At the DFT-r2SCAN level, HfZr4Ag (P4/mmm) shows a states at the Fermi level per eV per atom of its element (Hf 5d) of 1.20, a states at the Fermi level per eV per atom of its element (Zr 4d) of 1.10 and a states at the Fermi level per eV per atom of its element (Ag 4d) of 0.043.
At the DFT-r2SCAN level, HfTiMnIn (P4mm, no. 99) shows a states at the Fermi level per eV per atom of its element (Hf 5d) of 0.50, a states at the Fermi level per eV per atom of its element (Ti 3d) of 0.69, a states at the Fermi level per eV per atom of its element (Mn 3d) of 0.67, a states at the Fermi level per eV per atom of its element (In 5s) of 0.018 and a states at the Fermi level per eV per atom of its element (In 5p) of 0.17.
According to DFT-r2SCAN, Y₈AsP₃S₄ (R-3m, no. 166) has a states at the Fermi level per eV per atom of its element (Y 4d) of 0.52, a states at the Fermi level per eV per atom of its element (As 4s) of 0.002, a states at the Fermi level per eV per atom of its element (As 4p) of 0.088, a states at the Fermi level per eV per atom of its element (P 3p) of 0.073 and a states at the Fermi level per eV per atom of its element (S 3p) of 0.072.
According to DFT-r2SCAN, Rh2MnPb (Fm-3m) has a states at the Fermi level per eV per atom of its element (Rh 4d) of 0.37, a states at the Fermi level per eV per atom of its element (Mn 3d) of 0.10, a states at the Fermi level per eV per atom of its element (Pb 6s) of 0.032 and a states at the Fermi level per eV per atom of its element (Pb 6p) of 0.25.
According to DFT-r2SCAN, Ni₈Ga₂B (Immm, no. 71) has a states at the Fermi level per eV per atom of its element (Ni 3d) of 0.65, a states at the Fermi level per eV per atom of its element (Ga 4s) of 0.045, a states at the Fermi level per eV per atom of its element (Ga 4p) of 0.22 and a states at the Fermi level per eV per atom of its element (B 2p) of 0.26.
According to DFT-r2SCAN, LaMn₄B₄ (P2/c, no. 13) has a states at the Fermi level per eV per atom of its element (La 5d) of 0.34, a states at the Fermi level per eV per atom of its element (La 4f) of 0.064, a states at the Fermi level per eV per atom of its element (Mn 3d) of 0.77 and a states at the Fermi level per eV per atom of its element (B 2p) of 0.16.
According to DFT-r2SCAN, MnFeRh₆ (P4/mmm, no. 123) has a states at the Fermi level per eV per atom of its element (Mn 3d) of 0.44, a states at the Fermi level per eV per atom of its element (Fe 3d) of 0.38 and a states at the Fermi level per eV per atom of its element (Rh 4d) of 0.91.
According to DFT-r2SCAN, CaFe2As2 (I4/mmm) has a states at the Fermi level per eV per atom of its element (Ca 3d) of 0.062, a states at the Fermi level per eV per atom of its element (Fe 3d) of 0.16, a states at the Fermi level per eV per atom of its element (As 4s) of 0.006 and a states at the Fermi level per eV per atom of its element (As 4p) of 0.044.
According to DFT-r2SCAN, TiRh₅Ga₂ (I4/mmm, no. 139) has a states at the Fermi level per eV per atom of its element (Ti 3d) of 0.42, a states at the Fermi level per eV per atom of its element (Rh 4d) of 0.87, a states at the Fermi level per eV per atom of its element (Ga 4s) of 0.017 and a states at the Fermi level per eV per atom of its element (Ga 4p) of 0.11.
According to DFT-r2SCAN, LaAgInGa₂ (I-4m2, no. 119) has a states at the Fermi level per eV per atom of its element (Ga 4p) of 0.20.
According to DFT-r2SCAN, CuZnGa3 (C2/m) has a states at the Fermi level per eV per atom of its element (Cu 3d) of 0.10, a states at the Fermi level per eV per atom of its element (Zn 3d) of 0.010, a states at the Fermi level per eV per atom of its element (Ga 4s) of 0.093 and a states at the Fermi level per eV per atom of its element (Ga 4p) of 0.32.
According to DFT-r2SCAN, LaPtAl₂Si (I4mm, no. 107) has a states at the Fermi level per eV per atom of its element (La 5d) of 0.37, a states at the Fermi level per eV per atom of its element (La 4f) of 0.063, a states at the Fermi level per eV per atom of its element (Pt 5d) of 0.11, a states at the Fermi level per eV per atom of its element (Al 3p) of 0.20 and a states at the Fermi level per eV per atom of its element (Si 3p) of 0.15.
At the DFT-r2SCAN level, Ca2Ni4IrSb3 (P-4m2) shows a states at the Fermi level per eV per atom of its element (Ca 3d) of 0.29, a states at the Fermi level per eV per atom of its element (Ni 3d) of 0.90, a states at the Fermi level per eV per atom of its element (Ir 5d) of 1.50, a states at the Fermi level per eV per atom of its element (Sb 5s) of 0.044 and a states at the Fermi level per eV per atom of its element (Sb 5p) of 0.42.
According to DFT-r2SCAN, Mg₄TiPd₅ (P4/mmm, no. 123) has a states at the Fermi level per eV per atom of its element (Ti 3d) of 1.51 and a states at the Fermi level per eV per atom of its element (Pd 4d) of 0.15.
At the DFT-r2SCAN level, Ca2RhZn2 (Immm) shows a states at the Fermi level per eV per atom of its element (Ca 3d) of 0.40, a states at the Fermi level per eV per atom of its element (Rh 4d) of 0.32 and a states at the Fermi level per eV per atom of its element (Zn 3d) of 0.009.
According to DFT-r2SCAN, Y₃GaO (Cmcm, no. 63) has a states at the Fermi level per eV per atom of its element (Y 4d) of 0.70, a states at the Fermi level per eV per atom of its element (Ga 4s) of 0.014, a states at the Fermi level per eV per atom of its element (Ga 4p) of 0.22 and a states at the Fermi level per eV per atom of its element (O 2p) of 0.030.